Calculated properties

Compound, Symmetry, System, Theory, Remark, ΔE_sub [eV]
Nb2CP, P63/mmc, "substitutional arsenic on the phosphorus site (AsP), on 1 of 8 sublattice sites", PET-OMAD-S (machine-learned potential), -, 0.66
Nb2SSe3, P3m1, "substitutional arsenic on the sulfur site (AsS), on 1 of 4 sublattice sites", PBE+D3(BJ), -, 1.93
GaAl5As4Sb2, P1, "substitutional zinc on the aluminum site (ZnAl) (site 3 of 5), on 1 of 10 sublattice sites", PBEsol, -, 0.83
Ga3AsP2, P21, "substitutional silicon on the gallium site (SiGa) (site 2 of 3), on 1 of 12 sublattice sites", PBEsol, doubtful, 1.12
InBP2, R3m, "substitutional tellurium on the phosphorus site (TeP) (4-fold site), on 1 of 14 sublattice sites", AM05, doubtful: it includes the strain energy of another functional's geometry, 1.80
TaWS3Se, P3m1, "Sb substituting for Ta, 1 in 4", MACE-MPA-0 (machine-learned potential), doubtful: it includes the strain energy of another functional's geometry, 4.43
In3GaN4, Cm, "substitutional cadmium on the gallium site (CdGa), +1.2% in-plane biaxial strain, (001)-oriented (hexagonal parent {10-11}), doping level 1 in 4", PBE, -, 2.69
HfTaAlC, P-3m1, "substitutional indium on the aluminum site (InAl), on 1 of 8 sublattice sites", r2SCAN, doubtful: it includes the strain energy of another functional's geometry, 0.26
In2Ga3As5, Cm, "Pb substituting for In (site 2 of 2), 1 in 6", r2SCAN+rVV10, doubtful, 1.54
famatinite (Cu3SbS4), -, "substitutional tin on the antimony site (SnSb), on 1 of 4 sublattice sites", PET-MAD-S 1.6 (machine-learned potential), -, -1.06
CdZn2O3, Imm2, "In substituting for Zn, 1 in 10", PBEsol, -, 0.07
face-centered cubic Pt, -, "substitutional lithium atom (LiPt), on 1 of 27 sublattice sites", PBEsol, -, -1.67
W2SSe3, P3m1, "substitutional phosphorus on the sulfur site (PS), on 1 of 4 sublattice sites", PET-MAD-S 1.6+D3(BJ) (machine-learned potential), -, 1.45
HfTiSi4, F222, "substitutional niobium on the titanium site (NbTi), on 1 of 6 sublattice sites", PBE, -, -0.16
NbMo3S8, Pmm2, "substitutional bismuth on the molybdenum site (BiMo) (site 1 of 3), on 1 of 6 sublattice sites", r2SCAN+D3(BJ), -, 5.85
Cr3Ga, Pm-3n, "substitutional germanium on the gallium site (GeGa), on 1 of 8 sublattice sites", PET-OMat-S (machine-learned potential), -, -0.61